DFT results

| formula | case | functional | remark | F 1s binding energy (referenced to the vacuum level of the adsorbate-free surface, calibrated to one measured line) [eV] |
|---|---|---|---|---|
| hydroxylated monoclinic HfO2 (001) facet with 7.6 μ-OH groups per nm² | F atom (bonded to Hf of the surface; F-surface Hf 1.99 Å) of reacted NF3 (split into NO (with O from the slab, on O) and 3 × F (on Hf)), coverage 0.95 per nm² | r2SCAN ΔSCF on r2SCAN+rVV10 geometries | its lab check passed, but had no case like this; other products may be lower | 689.10 |